| Crystal | Space group | Method | Hole mass (harmonic mean over directions) [m_e] |
|---|---|---|---|
| HfTeSe4 | C2/m | TASK | 0.229 |